At the r2SCAN with HSE06 band edges level, the point defect V_O in double perovskite Ba2CaTeO6 (remark: further charges may be stable) shows a luminescence band width at room temperature for capture of an electron by the defect with charge +1 of 0.73 eV.